First-principles data

At the r2SCAN+SOC level, orthorhombic Sc₆Zn₂HgAl₃ [Cmmm] shows an electronic density of states near the Fermi level (within about 0.4 eV) of 0.587 states/eV per atom.